B3LYP-D4/C-PCM gives Si–C bond cleavage by aqueous OH⁻ in the low-k organosilicate cluster model SiF3-CH3 (1 further explicit water, etchant at 1 mol/L, associative path) (remark: this method missed its lab check; with so few waters the separated reactants lie too high, so the etchant seems too reactive) a Gibbs energy rise at 25 °C (between the two points that set ωB97M-V's barrier) of 162.3 kJ/mol.
detailed balance with unit sticking on rev-vdW-DF2 predicts that SiH2Br2 adsorbed on Si-terminated HfSi(210) (axes b < c < a) (remark: this method missed its lab check on binding energies; some starts fell apart, so it may be short-lived) has a log10 of the desorption rate constant in s⁻¹ (200 °C) of -4.3, a log10 of the desorption rate constant in s⁻¹ (300 °C) of -0.7 and a log10 of the desorption rate constant in s⁻¹ (400 °C) of 1.8.
B3LYP-D4/C-PCM predicts that the oxidation of the Ge–Si bond in the SiGe cluster model Ge(SiH3)(OH)2-SiH3 by Cl2 in aqueous solution (3 extra explicit waters, c(etchant) = 1 mol/L, oxidation in one step) (remark: this method missed its lab check; ωB97M-V's barriers for Ge and SiGe are far above those from measured etch rates) has a Gibbs energy rise at 25 °C (between the two points that set ωB97M-V's barrier) of 59.4 kJ/mol.
rev-vdW-DF2//r²SCAN+rVV10 predicts that the ligand transfer F* + SiCl2(CH3)2 → Cl* + SiFCl(CH3)2, which hands Cl to a top Hf atom (originally bonded to 5 F and 1 O) on amorphous HfO2 surface with an F coverage of 6.7 nm⁻² (surface area of 1.19 nm² per cell) (remark: r2SCAN+rVV10 missed its lab check on barriers; a higher saddle may lie on the way; one patch of a glass that a learned potential made; the barrier may be largely the molecule's release from another site; the surface is metastable, as it has a lower form) has an activation barrier (from the adsorbed state) of 1.07 eV, a transition-state energy (relative to the separated reactants) of 0.26 eV, a reverse barrier (from the adsorbed products) of 0.83 eV and an overall barrier (largest rise from any state to a later one, desorption included) of 1.07 eV.
optB88-vdW//rev-vdW-DF2 predicts that the reaction MoCl5* + AlH3* → AlH3Cl* + MoCl4* on Mo(110) (remark: the same calculation in rev-vdW-DF2 missed its lab check; only an estimate, as no saddle converged) has an activation barrier from the separately adsorbed reactants of 0.47 eV.
r²SCAN on r²SCAN+rVV10 geometries gives a surface O atom (bonded to Ga and In, and to Ga of the adsorbate; 0.1 Å below the adsorbate-free surface's top heavy atom) beside intact adsorbed GaMe3 on bare a-InGaZnO4 (coverage = 0.86/nm2) (remark: one small patch, and a learned potential made the glass; at best metastable, as a reacted form is lower) a Bader charge of O (ground state) of -1.26 e and a Bader charge of O (with the core hole, counting its charge) of -0.77 e.
PBEsol on rescaled r²SCAN geometries gives the B_i defect in WSi2 (I4/mmm) (in equilibrium with B2H6 and H2 at 1 bar each, compound phases excluded) (remark: not checked against measurements) a log10 of the solubility in B atoms per host atom (100 °C) of -30.6, a log10 of the solubility in B atoms per host atom (400 °C) of -14.8 and a log10 of the solubility in B atoms per host atom (800 °C) of -7.4.
r2SCAN meta-GGA gives interstitial N at the Σ11 (113)[1-10] symmetric tilt grain boundary in L12 Al3Sc (most energetically favourable site, 1 impurity atom per 1.11 nm²) a shortest N-Al distance from the solute of 1.92 Å, a shortest N-Sc distance from the solute of 2.17 Å, a Bader charge of the N solute of -2.48 e and a Voronoi volume of the N solute of 10.2 Å³.